Computed values

Calculations on orthorhombic Pt4Er5 in Pnma, #62 with r2SCAN meta-GGA yield a shortest Pt–Pt bond length of 2.77 Å and a nearest-neighbour bond length d(Er–Pt) of 2.78 Å.
Calculations on rhombohedral GdKPo2 in R-3m, #166 with r2SCAN+rVV10 yield a Gd quadrupolar coupling constant CQ (absolute value) of 1.35 MHz, a highest Gd NQR frequency of 0.715 MHz, an EFG tensor eigenvalue Vzz for Po of 0.074 ×10²¹ V/m² and an EFG asymmetry parameter η at the Po site of 0.95.
With r2SCAN meta-GGA, we obtain for LaCuAgSi2 in I-4m2 a reflectivity at 450 nm of 48 %, a reflectivity at 550 nm of 46 %, a reflectivity at 633 nm of 45 % and a reflectivity at 650 nm of 45 %.
With r2SCAN+U shifted to the HSE06 gap, we obtain for triclinic V4O5F7 in P1, #1 a 589 nm refractive index along an indicatrix axis inclined at 33° to a of 1.95, a RI at 589 nm (9° from the c axis) of 2.01 and a refractive index for 589 nm light polarised at an angle of 32° to the b-axis of 2.20.